DFT results

## CrMnLi2Se4 (space group P2/m)
r2SCAN meta-GGA results
volume: 18.8 Å^3/atom

## LaPt2Zn5 (space group Immm)
r2SCAN meta-GGA results
volume: 18.0 Å^3/atom

## La8NTe3S3 (space group R-3m)
r2SCAN+rVV10 results
volume: 30.1 Å^3/atom

## Ti2FeCo2IrAl2 (space group P-4m2)
r2SCAN meta-GGA results
volume: 12.8 Å^3/atom

## Pt2CoLa6 (space group P2_1/c)
r2SCAN meta-GGA results
volume: 30.4 Å^3/atom

## Al4Fe3Mn2 (space group P-3m1)
r2SCAN meta-GGA results
volume: 13.1 Å^3/atom

## GeSi2O6 (space group C2/c)
r2SCAN meta-GGA results
volume: 14.0 Å^3/atom

## Rh2ScGe2 (space group I4/mmm)
r2SCAN meta-GGA results
volume: 16.6 Å^3/atom